Computed values

MgO, H interstitial defect adjacent to a H interstitial defect, charge +1, spin 1/2, about D2h symmetry, nucleus: Mg with 2 H at 1.91 Å and 4 O at 1.95 to 2.07 Å, 2.51 Å from the atom with the most spin, mean of 2 alike | PBEsol on HSE06 geometries (remark: this charge is never the stable one) | quadrupole coupling eQVzz/h of ²⁵Mg: 3.53 MHz | net spin on the atom (in its Voronoi cell): 0.023 electrons